ordered Sc0.5In0.5N (space group Pmn21, #31) | HSE06 | calculated smallest direct gap: 2.583 eV
ordered Mg0.8Zn0.2O (space group R-3m, #166), (0001) in-plane biaxial strain of +1.6% | MS0 | calculated smallest direct gap: 3.910 eV
Sc2InN3 (space group P21/m, #11) | WC | calculated smallest direct gap: 1.226 eV
NaTlZnS2 (space group C2/m, #12), fixed NaTlCdS2 cell | GW (G0W0 from HSE06) | calculated smallest direct gap: 2.580 eV
zincblende CdSe (space group F-43m, #216), uniaxial strain ∥ [110]: +1.5% | r2SCAN | calculated smallest direct gap: 0.991 eV [experimental value: unstrained CdSe (sphalerite, F-43m): band gap = 1.7 eV (300 K, direct)]
SrCO3 (space group R3m, #160), (11-20) in-plane biaxial strain of -2.25% | DD-r2SCANH | calculated smallest direct gap: 8.580 eV
trigonal silver fulminate (AgNCO) (space group R-3, #148) | r2SCAN+D3(BJ)-ATM | calculated smallest direct gap: 3.344 eV
Cs4RbCuO2Te (space group P4/mmm), +1.12% shear strain between [110] and [001] | HISS | calculated smallest direct gap: 2.471 eV | energy relative to the unstrained cell: 0.080 meV/atom | shear stress: 0.063 GPa
Tl2CdZnF6 (space group P4/mmm, #123), pressure: 6 GPa | B3PW91 | calculated smallest direct gap: 5.538 eV
Sn4SiS4Se6 (space group P3m1, #156) | r2SCAN+D3(BJ) | calculated smallest direct gap: 1.015 eV
zinc-blende CdS (space group F-43m), +1% biaxial strain in the (110) plane | r2SCAN | calculated smallest direct gap: 1.455 eV [experimental value: unstrained CdS (sphalerite, F-43m): band gap = 2.4 eV]
ZrSn2S4Se2 (space group P3m1, #156), pressure: 2 GPa | B1WC | calculated smallest direct gap: 1.997 eV